| compound | symmetry | functional | E_form [eV per atom] |
|---|---|---|---|
| AlInCu2Te2Se2 | C2 | r2SCAN+rVV10 | -0.48 |
| Ta2ZrSe6 | C2/m | r2SCAN+D4 | -1.11 |